Calculated properties

We ran WC on Sb incorporated on the Te sublattice (Sb_Te) in CdHgMg2Te4 in No. 82 (on 1 of 16 sublattice sites) (remark: doubtful: it includes the strain energy of another functional's geometry) and found that its substitutional energy is 1.71 eV.